Within B2GP-PLYP-D3(BJ)//ωB97X-D3(BJ), the gas-phase dissociation Co(acac)(CO) → Co(CO) + acac (acac: acetylacetonato) (remark: not checked against measurements) is found to have a bond dissociation energy at 0 K of 4.94 eV.
Within B2GP-PLYP-D3(BJ)//ωB97X-D3(BJ), the gas-phase dissociation Zr(OMe)4(NHMe2) → Zr(OMe)4 + HNMe2 (remark: not checked against measurements) is found to have a bond dissociation energy at 0 K of 0.74 eV.